Simulation summary

HSE06 ΔSCF on r²SCAN geometries run on 2H-tungsten diselenide in P63/mmc, pair made of an interstitial H atom and a Mo substitutional on W (H_i–Mo_W), 2H polytype, at the measured lattice, charge +1, atom: Mo with 6 Se at 2.52 to 2.53 Å, part of the defect (remark: such values missed their lab check, which had only other elements) finished: Mo 3d core-level binding energy shift relative to substitutional Mo on the W site in charge state 0 = 0.36 eV
r²SCAN ΔSCF run on Mo(110)/a-Al2O3/Mo(110) (+6.2 O/nm²), Mo atom (bonded to 1 O at 2.06 Å and 9 Mo at 2.59 to 3.24 Å; 4.3 Å from the defect's centre; in the electrode's outer plane) at N on O's site (1.0 Å outside the electrode's outer plane) in a stack (remark: atoms' shifts narrowly missed their lab check; one small model of the interface; the stack has a lower, rebuilt form; includes a wider rearrangement of the stack; atoms move off their sites) finished: Mo 3d core-level shift (CLS) referenced to the same atom in the defect-free cell = -0.32 eV
r²SCAN ΔSCF run on Mo(110)/m-HfO2(010)/Mo(110) MIM structure with 5.6 added oxygen atoms per nm², Mo atom (bonded to 1 Si at 2.47 Å and 12 Mo at 2.62 to 3.15 Å; bonded to the added Si; 2.3 Å into the electrode from the electrode's outer plane) at Si on Mo's site (0.4 Å into the electrode from the electrode's outer plane) in a stack (remark: atoms' shifts narrowly missed their lab check; one small model of the interface; includes a wider rearrangement of the stack) finished: Mo 3d core-level shift (CLS) referenced to the same atom in the defect-free cell = -0.16 eV
PBEsol ΔSCF on r²SCAN geometries run on molybdenite (molybdenum disulfide) in P63/mmc, pair made of a Re substitutional on Mo and a C substitutional on S (Re_Mo–C_S), 2H polytype, at the measured lattice, charge +1, atom: Mo with 1 C at 2.01 Å and 5 S at 2.41 to 2.44 Å, 2.0 Å from the defect (remark: such values missed their lab check, which had only other elements) finished: EB(Mo 3d) − EB(Mo 3d, perfect crystal) = 0.28 eV